First-principles data

Formula  System  Theory  Remark  Thermochemical onset at 0 K [eV]
dissociative attachment process e + IrFCl → Cl + IrF⁻ in the gas phase  -  r²SCAN-D4//ωB97X-D3(BJ)  not checked against measurements  2.49
gas-phase dissociative ionization e⁻ + SiMe2(iBu) → SiMe2⁺ + iBu + 2 e⁻  -  B2GP-PLYP-D3(BJ)//ωB97X-D3(BJ)  not checked against measurements  10.23
gas-phase dissociative ionization e⁻ + MoCp2F → MoCpF + Cp⁺ + 2 e⁻  -  B2GP-PLYP-D3(BJ)//ωB97X-D3(BJ)  not checked against measurements  11.77
electron-induced loss of a singly charged fluorine cation from gas-phase InF<sub>2</sub>(NH<sub>2</sub>) leaving neutral InF(NH<sub>2</sub>) and 2 free electrons  -  B2GP-PLYP-D3(BJ)//ωB97X-D3(BJ)  not checked against measurements  21.94
gas-phase ion-pair formation e⁻ + nPrCOOH → CH2C(O)OH⁻ + C2H5⁺ + e⁻  parent molecule: butyric acid  PBE0-D3(BJ)//ωB97X-D3(BJ)  not checked against measurements  10.00
gas-phase dissociative ionization e⁻ + TiCl4(NMe3) → TiCl4⁺ + NMe3 + 2 e⁻  -  PBE0-D3(BJ)//ωB97X-D3(BJ)  not checked against measurements  11.85
dissociative attachment process e + SnHF<sub>2</sub> → F + SnHF⁻ in the gas phase  -  PBE0-D3(BJ)//ωB97X-D3(BJ)  not checked against measurements  2.27
gas-phase dissociative ionization e⁻ + HNMe2 → NHMe⁺ (rearranged) + CH3 + 2 e⁻  parent molecule: dimethylamine  CCSD(T)//ωB97X-D3(BJ)  -  9.36
gas-phase dissociative ionization e⁻ + CuCp(PH3) → Cu(PH3) + Cp⁺ + 2 e⁻  -  PBE0-D3(BJ)//ωB97X-D3(BJ)  not checked against measurements  11.73
dissociative ionization of gaseous Mo(CO)₃(PH₃) by electron impact to give Mo(CO)₂(PH₃) + CO⁺ + 2 e⁻  -  r²SCAN-D4//ωB97X-D3(BJ)  not checked against measurements  15.99
the gas-phase dissociative ionization e⁻ + SnHF → SnF + H⁺ + 2 e⁻  -  r²SCAN-D4//ωB97X-D3(BJ)  not checked against measurements  16.10
dissociative attachment process e + SiF<sub>2</sub>Cl → F + SiFCl⁻ in the gas phase  -  ωB97M-V//ωB97X-D3(BJ)  not checked against measurements  3.73